DFT results

amorphous InGaZnO4 generated with a cooling rate of 270 K/ps, Ga atom (bonded to 4 O; 3.30 Å from the defect) at an O vacancy holding two H (charge +2; as one H on metal and a hydroxyl; the missing O was bonded to 1 In, 1 Ga and 2 Zn; nearest metals Ga at 1.8 Å, In at 2.1 Å, Zn at 2.4 Å, Zn at 2.5 Å and In at 3.5 Å) by DFT-r2SCAN (remark: such values missed their lab check; a learned potential made the glass; the sign means little, as η is near 1) → C_Q (e²qQ/h) of ⁷¹Ga -6.6 MHz, EFG tensor asymmetry 0.96